V2Br3Cl [C2/m]
functional: r2SCAN+U+rVV10
m$_h$* along b: 3.0 m_0
m$_h$ at 4° to [001]: 4.9 m_0
m* of holes at 4° from the normal to (100): 45 m_0

Ba2LaZn2TaO8 [P4/mmm]
functional: r2SCAN
average QTAIM atomic volume of Ba: 21.8 Å3
average QTAIM atomic volume of La: 17.5 Å3
average QTAIM atomic volume of Zn: 9.8 Å3
average QTAIM atomic volume of Ta: 8.9 Å3
average QTAIM atomic volume of O: 12.9 Å3

cesium hexachloroprotactinate(IV) [No. 225]
functional: r2SCAN+rVV10
valence band edge splitting ΔE$_v$ between spin channels: 3.23 eV
onset of opposite-spin states above the bottom of the conduction band: 0.41 eV

La$_3$SiTe$_2$ [No. 70]
functional: r2SCAN+rVV10
average net Bader charge per La atom: 1.55 e
average net Bader charge per Si atom: -1.96 e
average net Bader charge per Te atom: -1.35 e

Ca$_3$Ni$_7$C$_2$ [No. 166]
functional: r2SCAN
average imaginary part of the interband relative permittivity (800–2500 nm): 36

YZr$_2$B$_6$ [No. 191]
functional: r2SCAN
unscreened Drude plasma frequency ħω_p: 5.06 eV
minimum Drude plasma frequency over polarization directions: 4.79 eV
energy of the lowest plasmon mode: 19.87 eV
solar absorptance at zero transmittance: 51 %
visible light transmittance of a 10 nm film: 25 %
spectral extent of optical hyperbolicity: 0.00 eV

CrMnAs$_2$ [No. 164]
functional: r2SCAN + SOC
spin magnetization: 1.15 T

TlGeClF$_6$ [No. 1]
functional: HSE06
calculated energy band gap: 2.8 eV

TlCuScF$_6$ [No. 5]
functional: r2SCAN+U
average net Bader charge per Tl atom: 0.93 e
average net Bader charge per Cu atom: 1.44 e
average net Bader charge per Sc atom: 2.24 e
average net Bader charge per F atom: -0.77 e

CaMnTi2O6 [P42mc]
functional: r2SCAN+U
bulk-to-shear modulus ratio: 1.80
speed of longitudinal sound waves: 8.57 km/s
transverse speed of sound: 4.85 km/s
Debye velocity: 5.39 km/s
θ$_D$: 726 K
κ$_{ph}$,min: 2.1 W m-1 K-1

K2SeBr2F4 [I4/mmm]
functional: r2SCAN
shortest Se–F bond length: 1.93 Å
shortest Se–Br bond length: 2.60 Å
shortest K–F bond length: 3.25 Å

FeRh$_4$Pt$_5$ [No. 47]
functional: r2SCAN
calculated band gap in the presence of spin-orbit coupling: 0.00 eV

Zr3Ni4Bi2Sb2 [I-42m]
functional: r2SCAN
formation enthalpy: -0.6 eV atom⁻¹

Ni$_{15}$Cu$_4$Ga [No. 123]
functional: r2SCAN
per-atom electron population of the occupied Ni(3d) states: 8.9
barycentre of the filled part of the Ni 3d band referenced to the Fermi energy: -1.95 eV
per-atom electron population of the occupied Cu(3d) states: 9.7
barycentre of the filled part of the Cu 3d band referenced to the Fermi energy: -3.10 eV
per-atom electron population of the occupied Ga(4s) states: 1.3
barycentre of the filled part of the Ga 4s band referenced to the Fermi energy: -7.75 eV

Li$_4$Sc$_3$SbS$_8$ [No. 166]
functional: r2SCAN
valence-band hole effective mass within the ab plane: 0.58 m_0
hole mass parallel to the c-axis: 1.4 m_0

Rb$_5$AuO$_2$Se [No. 123]
functional: r2SCAN+rVV10
shortest Au–O bond length: 2.00 Å
shortest Rb–O bond length: 2.68 Å
shortest Rb–Se bond length: 3.64 Å

NbNiRuGa [No. 119]
functional: r2SCAN
average QTAIM atomic volume of Nb: 12.9 Å3
average QTAIM atomic volume of Ni: 12.6 Å3
average QTAIM atomic volume of Ru: 17.4 Å3
average QTAIM atomic volume of Ga: 12.8 Å3

BiSnTe$_2$ [No. 63]
functional: r2SCAN+rVV10
shortest Sn–Te bond length: 3.03 Å
shortest Bi–Te bond length: 3.19 Å

Sc$_2$CrMn$_3$ [No. 5]
functional: r2SCAN
remark: metallic, and in good metals electrons carry most of the heat
bulk-to-shear modulus ratio: 1.33
speed of longitudinal sound waves: 5.13 km/s
transverse speed of sound: 3.14 km/s
Debye velocity: 3.47 km/s
θ$_D$: 397 K
κ$_{ph}$,min: 0.94 W m-1 K-1

Ba$_2$Cu$_3$F$_{12}$ [No. 2]
functional: r2SCAN
electron effective mass along an axis tilted 2 degrees from [11−1]: 0.52 m_0
electron effective mass along an axis tilted 19 degrees from [1−11]: 16 m_0

NaGeP [No. 160]
functional: r2SCAN+rVV10
m$_e$* (DOS): 1.1 m_0
N$_c$ at 300 K: 2.8e+19 per cm³
energy separation to the next conduction band: 1.28 eV
effective mass of a hole (m*$_h$): 0.45 m_0
m$_{dh}$*: 3.3 m_0
effective density of states at the valence band edge at 300 K: 1.5e+20 per cm³

TlInAt$_2$ [No. 166]
functional: r2SCAN+rVV10
splitting of the top two valence bands: 1.61 eV

K3Na2TlCl6 [C2/m]
functional: r2SCAN+rVV10
calculated E$_g$^dir (with SOC): 4.14 eV

Ti$_3$BrCl$_7$ [No. 1]
functional: r2SCAN+U+rVV10
effective density of states at the valence band edge at 300 K: 1.5e+21 per cm³
separation of the two highest valence bands in the VBM spin channel: 0.15 eV

Ba$_5$Bi$_4$ [No. 64]
functional: r2SCAN shifted to the HSE06 gap + SOC
long-wavelength limit of the optical refractive index n$_∞$: 3.65
electronic contribution to the dielectric constant: 13.3
RI at 589 nm: 3.27
long-wavelength birefringence: 0.061
birefringence Δn at 589 nm: 0.267
photon energy at which the direct absorption coefficient reaches 1 μm⁻¹: 0.58 eV

LuAlO3 [R-3c]
functional: r2SCAN shifted to the HSE06 gap
ordinary-ray index of refraction at a wavelength of 589 nm: 1.98
n$_c$(589 nm): 1.94
experimental value: LuAlO3 (Pnma): refractive index 1.94 (298 K, Ce-activated)

Na$_3$U$_2$VS$_6$ [No. 12]
functional: r2SCAN
m$_e$* (DOS): 16 m_0
N$_c$ at 300 K: 1.6e+21 per cm³
energy offset of the next same-spin conduction band: 0.00 eV
effective mass of a hole (m*$_h$): 7.4 m_0
m$_{dh}$*: 6.4 m_0
effective density of states at the valence band edge at 300 K: 4e+20 per cm³

Mg$_2$HfRh$_3$ [No. 164]
functional: r2SCAN
Hf 5d partial density of states at the Fermi level per eV per Hf atom: 0.30
Rh 4d partial density of states at the Fermi level per eV per Rh atom: 0.28

Ba$_2$Ag$_5$In$_3$ [No. 72]
functional: r2SCAN
Ba 5d partial density of states at the Fermi level per eV per Ba atom: 0.65
Ag 4d partial density of states at the Fermi level per eV per Ag atom: 0.056
In 5s partial density of states at the Fermi level per eV per In atom: 0.056
In 5p partial density of states at the Fermi level per eV per In atom: 0.92

trineptunium octoxide [No. 65]
functional: r2SCAN+U
per-atom electron population of the occupied Np(6d) states: 1.5
band center ε_6d − E$_{VBM}$ of occupied Np states: -3.75 eV
per-atom electron population of the occupied Np(5f) states: 3.5
band center ε_5f − E$_{VBM}$ of occupied Np states: -1.75 eV
per-atom electron population of the occupied O(2p) states: 4.5
band center ε_2p − E$_{VBM}$ of occupied O states: -2.75 eV

AmOAt [P4/nmm]
functional: r2SCAN+rVV10
formation enthalpy: -2.5 eV atom⁻¹

CaMg5 [P6/mmm]
functional: r2SCAN
C11: 62.6 GPa
C12: 21.7 GPa
C13: 12.5 GPa
C33: 80.7 GPa
C44: 24.5 GPa